DFT results

PET-MAD run on cubic barium rhodium antimonide BaRh4Sb12 (No. 204), temperature: 1200 finished: average linear CTE (300–1200 K, MD with a universal MLIP) = 10.0 ppm/K, largest minus smallest linear CTE along the crystallographic axes (300 to 1200 K, molecular dynamics with a foundation potential) = 0.0 ppm/K
PET-MAD run on orthorhombic Sc-Zr compound ScZr (No. 59), temperature: 1200 finished: average linear CTE (300–1200 K, MD with a universal MLIP) = 6.8 ppm/K, largest minus smallest linear CTE along the crystallographic axes (300 to 1200 K, molecular dynamics with a foundation potential) = 8.8 ppm/K
PET-MAD, by classical dynamics run on La3TlN (Pm-3m), temperature: 1200 finished: average linear CTE (300–1200 K, MD with a universal MLIP) = 13.0 ppm/K
PET-MAD run on cubic Ni-Ru-Al compound Ni3RuAl4 (No. 229), temperature: 1200 finished: average linear CTE (300–1200 K, MD with a universal MLIP) = 13.4 ppm/K, largest minus smallest linear CTE along the crystallographic axes (300 to 1200 K, molecular dynamics with a foundation potential) = 0.0 ppm/K